First-principles data

When CaZr(SO4)3 in R3c is calculated with DFT (r2SCAN), the field gradient Vzz (Ca) is 1.52 ×10²¹ V/m², the field gradient's asymmetry (Ca) is 0.00, the quadrupole coupling size (Ca) is 1.50 MHz, the highest NQR line (Ca) is 0.322 MHz, the field gradient Vzz (Zr) is -1.07 ×10²¹ V/m² and the field gradient's asymmetry (Zr) is 0.00.
We ran DFT (r2SCAN) on Cu₂Au₄AlSb in R3̄m and found that its field gradient Vzz (Cu) is 1.59 ×10²¹ V/m², its field gradient's asymmetry (Cu) is 0.00, its quadrupole coupling size (Cu) is 8.45 MHz, its highest NQR line (Cu) is 4.22 MHz, its field gradient Vzz (Al) is 0.28 ×10²¹ V/m² and its field gradient's asymmetry (Al) is 0.00.
We ran DFT (r2SCAN) on Hf₂NiZn₃ in Pmm2 and found that its field gradient Vzz (Ni) is 5.09 ×10²¹ V/m², its field gradient's asymmetry (Ni) is 0.06, its quadrupole coupling size (Ni) is 19.9 MHz and its highest NQR line (Ni) is 9.98 MHz.
We ran r2SCAN+rVV10 on La₈Bi₃SbTe₄ in R3̄m and found that its field gradient Vzz (Bi) is 3.42 ×10²¹ V/m², its field gradient's asymmetry (Bi) is 0.01, its quadrupole coupling size (Bi) is 34.9 MHz, its highest NQR line (Bi) is 5.81 MHz, its field gradient Vzz (Sb) is 1.50 ×10²¹ V/m² and its field gradient's asymmetry (Sb) is 0.00.
We ran DFT (r2SCAN) on ScRh₂P₂ in I4/mmm and found that its field gradient Vzz (P) is 2.14 ×10²¹ V/m² and its field gradient's asymmetry (P) is 0.00.
When NbNi₃ in Pmmn is calculated with DFT (r2SCAN), the field gradient Vzz (Nb) is 3.71 ×10²¹ V/m², the field gradient's asymmetry (Nb) is 0.17, the quadrupole coupling size (Nb) is 28.7 MHz and the highest NQR line (Nb) is 4.78 MHz.
When Li₂SiSeS₂ in Cmc2₁ is calculated with DFT (r2SCAN), the field gradient Vzz (Li) is 0.094 ×10²¹ V/m², the field gradient's asymmetry (Li) is 0.23, the quadrupole coupling size (Li) is 0.091 MHz, the highest NQR line (Li) is 0.046 MHz, the field gradient Vzz (Si) is -3.83 ×10²¹ V/m² and the field gradient's asymmetry (Si) is 0.75.
When Sc₄PdZn₂Ga in R3̄m is calculated with DFT (r2SCAN), the field gradient Vzz (Pd) is 0.89 ×10²¹ V/m², the field gradient's asymmetry (Pd) is 0.00, the quadrupole coupling size (Pd) is 14.2 MHz, the highest NQR line (Pd) is 4.26 MHz, the field gradient Vzz (Zn) is 0.63 ×10²¹ V/m² and the field gradient's asymmetry (Zn) is 0.00.